With HSE06 hybrid DFT, we obtain for HfTaSi [P4/nmm] a near-Fermi-level density of states (DOS, window half-width ≈ 0.4 eV) of 0.314 states/eV per atom.
With MACE-MPA-0 (machine-learned potential), we obtain for 8H-zinc monosulfide (ε_biax = -3.6% in the (10-10) plane) a lowest ω_opt(Γ) (< 0 if imaginary) of 30.35 cm⁻¹.
Calculations on ordered Hf0.5Zr0.5O2 [I-4m2] (at p = 7.5 GPa) with HSE06 hybrid DFT yield a computed energy band gap of 5.52 eV.
Calculations on RbRhTe2 [R3m] with rev-vdW-DF2 yield a heat of formation of -0.59 eV per atom.
Calculations on GeTe3 [P4/mmm] with SevenNet-0 (machine-learned potential) (remark: without LO-TO splitting) yield a highest optical phonon frequency at Γ of 56 cm⁻¹.
With DFT (PBEsol), we obtain for Zn3Au4Sn [Im-3m] a near-Fermi-level density of states (DOS, window half-width ≈ 0.2 eV) of 0.288 states/eV per atom.
Calculations on GaAl5N5P [R3] with SG4 yield a hole eff. mass (directional harmonic avg.) of 0.740 m0.
With r2SCAN+D3(BJ)+SOC, we obtain for Ba3Ti2O7 [Fmm2] (-2.25% strain along the [010] axis, no transverse cell relaxation) a strain energy of 5.380 meV/atom and a stress along the uniaxial loading direction (positive for tension) of -5.652 GPa.
With r2SCAN meta-GGA, we obtain for Cs4TlBr5 [I4] (remark: doubtful) a hole eff. mass (directional harmonic avg.) of 2.268 m0.
Calculations on Cu2Ge4Sb5As [Cm] with SevenNet-0 (machine-learned potential) yield a volume per atom of 27.6 A^3/atom.
With DFT (PBEsol), we obtain for ZnNi2Cu3 [P6/mmm] a heat of formation of 0.13 eV per atom.
With vdW-DF, we obtain for NaSr2LaSe4 [P2/m] (ε_biax = -1% in the (001) plane) a computed minimum direct band gap of 1.622 eV.
Calculations on Al5Si [Cmmm] with r2SCAN meta-GGA yield an electron-phonon mass enhancement parameter λ of 0.622 and an electron mean free path λ (300 K) of 13.49 nm.
Calculations on Si2CN4 [Aea2] (+1.2% strain applied along the [100] axis) with HSE06+BSE yield a lowest direct exciton binding energy of 1.563 eV and a refractive index at 589 nm including excitonic effects of 1.899.
Calculations on RbLiGeF6 [P312] (cell parameters taken from CsLiGeF6) with r2SCAN+D3(BJ)-ATM yield a lowest ω_opt(Γ) (< 0 if imaginary) of 52.35 cm⁻¹, an average electronic part of the relative permittivity of 1.813, a long-wavelength index of refraction (isotropic average) of 1.347 and a Δn (ne − no) of -0.003.
Calculations on Be2SrAs2 [P-3m1] with DFT (PBEsol) (remark: doubtful) yield a static relative permittivity of 16.3.